DFT results

Formula; System; Functional; Remark; Formation energy with Fermi level in mid gap [eV]; Most stable charge with Fermi level in mid gap [e]
cubic zinc monoselenide; point defect Fe_Zn, Δμ_i = 0 for all elements, relative to the elemental phases; r2SCAN with HSE06 band edges; not checked against measurements; 1.20; 0.00